PBEsol predicts that AuPbBi in F-43m has a magnetic moment per atom of 0.0 μB per atom.
r2SCANh predicts that trigonal Tc2Pt2B in P3m1 has a density of 15.23 g/cm3.
r2SCAN gives cubic Li2HgCd in Fm-3m an average volume per atom of 18 A^3/atom.
HSE06 gives cubic Hg3Te2Br2 in I213 a calculated smallest direct gap of 2.66 eV. When it is measured, the band gap is 2.7 eV (cubic).
r2SCAN predicts that Sr19V12O49 in P3 (no spin) has an average volume per atom of 16 A^3/atom.
r2SCAN+rVV10 predicts that tetragonal ZrTe4 in P4/mcc has an average volume per atom of 32 A^3/atom.
r2SCAN gives OsSiTe in Pmn21 an average volume per atom of 19 A^3/atom.
r2SCAN gives cubic FeZrSe in F-43m (remark: without LO-TO splitting) a top zone-centre optical mode of 245 cm-1.
r2SCAN predicts that tetragonal ZrMoGe in I4/mmm has an E_f of -0.6 eV/atom.
HSE06 gives AgScP2S6 in P-31c a calculated bandgap of 3.0 eV.
r2SCAN predicts that rhombohedral CaGeF6 in R-3 has a static relative permittivity of 5.
r2SCAN gives chlorosodalite (Na4Al3Si3O12Cl) a static relative permittivity of 5. Experiment gives it a static permittivity of 6.8 (sodalite).
r2SCAN predicts that orthorhombic Nb2O5 in Pmm2 (spin-paired calculation) has a density of 4.46 g/cm3 and a cohesive energy of 6.66 eV/atom. Experiment gives Nb2O5 (phase not stated) a density of 4.5 g/cm³ and a cohesive energy of 6.85 eV per atom (atomization enthalpy at 298 K, from measured heats, thermochemical cycle).
r2SCAN predicts that rhombohedral Lu5SbTe4 in R-3m has an E_f of -1.3 eV/atom.
r2SCAN gives TiO2(B) in C2/m (temperature: 300) a maximum directional lattice thermal conductivity at 300 K from the Boltzmann transport equation with r2SCAN of 10.79 W/mK, an isotopically pure average lattice thermal conductivity at 300 K (r2SCAN, BTE) of 8.69 W/mK, a τ_4ph⁻¹/τ_tot⁻¹ for heat-carrying modes (r2SCAN-BTE, T = 300 K) of 8 % and a phonon mean-free-path at a normalised accumulated thermal conductivity of 0.5 at 300 K (Peierls–Boltzmann equation, r²SCAN) of 47.7 nm.
r2SCAN+rVV10 predicts that tetragonal BaPt2P2 in P4/mmm has an energy width of the hyperbolic regime of 0.00 eV, a C*ab of 15, a L* value of 70, an a* of -2, a b* component in CIE L*a*b* color space of 14 and a lowest principal plasma energy of 3.67 eV.
derived from a calculation of effective masses (r2SCAN on HSE06+D3's structure, without spin-orbit coupling) gives hexagonal GaSeBr in P63mc an average intralayer effective mass of electrons at the r²SCAN level of 0.16 m_e.
r2SCAN predicts that orthorhombic Mn3BN in Cmcm has a density of 6.43 g/cm3, an E_compound − E_competing phases of 156 meV/atom, a cohesive energy of 4.53 eV/atom and a density of states at the Fermi level of 0.44 per eV per atom.
r2SCAN predicts that K2NiF4-type Sr2SnO4 in I4/mmm has a magnetic moment per atom of 0.0 μB per atom.
r2SCAN+rVV10 predicts that shandite-type Ni3In2S2 has an average volume per atom of 16 A^3/atom.
r2SCAN gives FeCN2 in P63/mmc a density of 3.90 g/cm3 and a cohesive energy of 5.42 eV/atom.
r2SCAN gives trigonal Hf6Zr2N in P-3m1 a magnetic moment per atom of 0.0 μB per atom.
r2SCAN gives tetragonal Sb16O23 in P-421m a density of 5.34 g/cm3, an E_compound − E_competing phases of 20 meV/atom and a cohesive energy of 4.08 eV/atom.
a calculation of effective masses (r2SCAN on HSE06+D3's structure, without spin-orbit coupling) predicts that orthorhombic CsSrAs in Pnma has a mean hole effective mass mh* of 3.03 m_e, an electron DOS mass of 0.50 m_e, an electron effective mass in the lightest direction of 0.42 m_e, a maximum directional electron effective mass of 0.60 m_e, a CB to CB+1 separation ΔE at the CBM k-point of 0.31 eV and a DOS effective mass md* for holes of 7.54 m_e.
r2SCAN gives triclinic AlVBPO8 in P1 an average volume per atom of 14 A^3/atom.
HSE06 predicts that triclinic Hg4[B3O5(OH)]2·H2O in P1 has a calculated bandgap of 4.7 eV.
r2SCAN+rVV10 predicts that hexagonal YNi2Al3 in P6/mmm has an E_f of -0.7 eV/atom.
r2SCAN+rVV10 gives rhombohedral NaOsCl6 in R-3 a calculated bandgap of 1.1 eV.
PBEsol predicts that rhombohedral CdSn3P8 in R-3 has a compression modulus of 74 GPa.
r2SCAN+rVV10 predicts that Ta2Be2Si in Cmcm has an average volume per atom of 13 A^3/atom.
r2SCAN gives trigonal RbBe2F5 in P321 a static relative permittivity of 5.
GW (G0W0@r2SCAN) predicts that monoclinic PtSiS in P21/c has a calculated bandgap of 1.4 eV.